DFT results

Task: estimate the MACE-MPA-0 (machine-learned potential) result for RbKCu2H4 (F-43m) (remark: doubtful: the cell's symmetry or starting geometry may have kept it from a lower structure).
Answer: incompressibility 39 GPa

Task: estimate the r2SCAN result for CaPd12Sn3 (P4/mmm).
Answer: ΔH_f -0.51 eV atom⁻¹

Task: estimate the PET-OMat-S (machine-learned potential) result for V_Zr^× in ZrAg2In (Fm-3m) (32-atom supercell, elemental reference states).
Answer: formation energy E_f 0.52 eV

Q: What does r2SCAN give for V_Y^× (site 1 of 2) in Y8Sn5Bi (I-4) (28-atom supercell, elemental reference states)?
A: The formation energy E_f is 2.07 eV.

Q: What does r2SCAN give for Mg_i^× in BaMgAg (I4/mmm) (30-atom supercell)?
A: The maximum host-atom displacement Δr_max is 2.704 Å.

Q: What does r2SCAN give for a (001)-oriented surface of β-antimony dioxide (3.9-Å-thick slab)?
A: The work function φ is 6.27 eV.

Task: estimate the PBEsol result for Cu_Ga in La2Au4GaGe3 (P-4m2) (sublattice concentration 1/4).
Answer: substitution energy E_sub 0.78 eV

Task: estimate the r2SCAN+rVV10 result for CaNi2In2 (C2/m).
Answer: ΔH_f -0.28 eV atom⁻¹

Q: What does HSE06 give for a slab cut parallel to the (111) plane of Mn3Rh (around 8 angstroms thick, outermost manganese swapped out for iridium)?
A: The calculated E_gap is 0.00 eV.

Task: estimate the HSEsol result for a (110)-oriented surface of Pt2Au (I4/mmm) (7.9-Å-thick slab).
Answer: mean density of states in a window of roughly ±0.2 eV centred on E_F 0.670 states/eV per atom

Task: estimate the rVV10 result for Bi_Sn (site 2 of 2) in ZrTiSn2Se8 (P3m1) (sublattice concentration 1/6).
Answer: substitution energy E_sub 0.74 eV

Task: estimate the HSE06 result for a slab cut parallel to the (001) plane of TiPdP (slab thickness of about 11 Å, surface indexed in the ordered cell).
Answer: calculated E_gap 0.00 eV

Q: What does PBEsol give for MgInSiN3 (Cc)?
A: The cell volume per atom is 12.1 Å³ per atom.

Task: estimate the r2SCAN result for LaPtSi2 (C2/c).
Answer: lattice parameter a 4.364 Å, cell parameter along the b axis 16.93 Å and c 4.262 Å

Q: What does r2SCAN give for Si substituting for C (site 3 of 4) in HfTa5C6 (P4/mmm) (1 in 24)?
A: The lattice parameter a is 3.195 Å, the c is 13.55 Å, the average bond length at the dopant site (6 nearest neighbors) is 2.391 Å and the relative change in mean atomic volume is 2.044 %.

Q: What does r2SCAN give for Br substituting for Te (3-fold site) in Mo3Te4 (R-3) (1 in 16)?
A: The substitution energy E_sub is -0.80 eV.